Computed values

melilite-type Y2Be2GeO7(100) surface by DFT-r2SCAN → E_surf 1.29 J m-2
CdZn4Te4S(110) surface (Imm2) by DFT-r2SCAN → E_surf 0.49 J m-2
InAl2N3 (Cmc21) by DFT-HSE06 → bulk modulus K at the HSE06 level 189 GPa, shear modulus (HSE06) 105 GPa, Young's modulus E from the HSE06 hybrid functional 265 GPa
Rb7Na4PbCe4F24 (P2) by r²SCAN+U → calculated band gap Eg 1.36 eV
Heusler YAg2In, neutral Vac_Y, Y-rich by DFT-r2SCAN → E_f 1.70 eV
ZrCoGa (Imma) by DFT-r2SCAN → enthalpy of formation -0.44 eV per atom
Tl8ZnSn7P8S32 (P1) by HSEsol → total magnetic moment per atom 0.00 μB/atom
Cs6K7(21-30) surface (P63/mmc) by r²SCAN+rVV10 → vacuum work function 2.10 eV
TaPtTe5 (Cmcm) by r²SCAN+rVV10 → particle elongation (Gibbs–Wulff construction) 1.02, flatness of the equilibrium crystal habit 3.703, dominant facet family's share of the equilibrium crystal shape (ECS) area 58 %, weighted surface energy of the Wulff shape 0.37 J m-2, 5 nm particle formation energy -0.279 eV per atom, sphericity (Wulff construction) 0.71
tetragonal BaO2 by r²SCAN+rVV10 → electron density-of-states effective mass 0.65 mₑ, DOS effective mass md* for holes 6.07 mₑ, minimum energy separation to the next conduction band for states near the CBM 1.70 eV, minimum directional electron effective mass 0.43 mₑ, effective electron mass mn* in the direction of largest mass 1.54 mₑ, magnitude of the exchange splitting of the conduction band edge 0.00 eV
Ce2Co15Ga2 (R-3m), (11-20) surface by DFT-r2SCAN → E_surf 1.86 J m-2
Lu3Ge4 (Cmcm), (010) surface by DFT-r2SCAN → E_surf 1.05 J m-2
CaPtAl (Pnma) by DFT-r2SCAN → shear modulus 34 GPa, elastic modulus (E) 91 GPa
Ti5TaC3 (C2/m), F_i by DFT-r2SCAN → interstitial fluorine binding energy 3.58 eV, relaxation volume of one F interstitial 3.1 Å³, Δμ_tot of the cell upon incorporation of a single F atom 0.00 μB
Ta3Co5 (R-3m) by DFT-r2SCAN → maximum local magnetic moment 1.62 μB, Js 0.88 T, modulus of the electron spin polarization P(EF) 18 %, magnetic energy difference ΔE = E_other − EFM (lowest-energy other order) 12 meV per magnetic atom
half-Heusler LiInGe(111) surface by r²SCAN+rVV10 → E_surf 0.84 J m-2